Computed values

* ordered Ge<sub>1.25</sub>Si<sub>0.75</sub>C (Pm), Ga substituting for Ge (site 2 of 5), doped with 20% gallium: PBE (remark: doubtful) ⟨d<sub>NN</sub>⟩ (dopant site, 2-fold coordination) 2.046 Å, ΔV<sub>atom</sub>/V<sub>atom</sub> -0.181 %
* HfTiGe<sub>2</sub>Si<sub>2</sub> (110) (F222), t<sub>film</sub> = 10.7 Å: r2SCAN E<sub>vac</sub> − E<sub>F</sub> 4.1 eV
* ordered CdS<sub>0.625</sub>Se<sub>0.375</sub> (P3m1): r2SCAN+D4 calculated maximum gap around the Fermi energy 1.123 eV, calculated E<sub>LUMO</sub> − E<sub>HOMO</sub> 1.123 eV
* Ni<sub>2</sub>Ag<sub>3</sub>, slab model of the (100) surface, t ≈ 8 Å, outermost Ag atoms replaced with Au: PBEsol mean distance to the closest neighbouring atom 2.551 Å, z<sub>max</sub> − z<sub>min</sub> of the atomic positions 6.182 Å, d<sub>NN</sub> between a substituted site and the rest of the film 2.538 Å
* beta-Mn<sub>2</sub>V<sub>2</sub>O<sub>7</sub> (010) (C2/m), t<sub>film</sub> = 12.8 Å: r2SCAN mean distance to the closest neighbouring atom 1.776 Å, height difference between the highest and lowest nuclei in the film 11.73 Å, minimum atomic pair distance r<sub>min</sub> 1.697 Å
* half-Heusler MnPtSn (F-43m), V substituting for Mn, 1 in 8: PBEsol (remark: doubtful) cell length a 6.116 Å, ⟨d<sub>NN</sub>⟩ (dopant site, 4-fold coordination) 2.587 Å, ΔV<sub>atom</sub>/V<sub>atom</sub> -0.210 %
* Al4InP3Sb2 (Cm): PBEsol (remark: doubtful) hole eff. mass (directional harmonic avg.) 0.326 m_e
* ordered FeSe<sub>0.5</sub>Te<sub>0.5</sub> (P-6m2): PBEsol electronic DOS in a window of about ±0.2 eV centered on the Fermi energy 1.001 states/eV per atom, spin polarization near the Fermi level -25.80 %, maximum local spin moment 1.659 Bohr magnetons, Hill-averaged shear modulus G<sub>H</sub> 41.24 GPa, Hill Young's modulus E<sub>H</sub> 107.0 GPa, second-order elastic constant C<sub>11</sub> 135.7 GPa
* PbZnS2 (R3m): WC conduction-band effective mass 0.29 m_e
* W2Mo2Te5Se3 (Cm): PET-OMAD-S+D3(BJ) (machine-learned potential) bulk modulus 68 GPa
* ordered Ga<sub>0.8</sub>Al<sub>0.2</sub>P (100) (Imm2), t<sub>film</sub> = 7.8 Å: PBE EA 4.1 eV
* Li2NbBiO6 (R3), Hf substituting for Nb, 1 in 4: PBE total spin magnetic moment of the cell 1 Bohr magnetons, maximum local spin moment 0.111 Bohr magnetons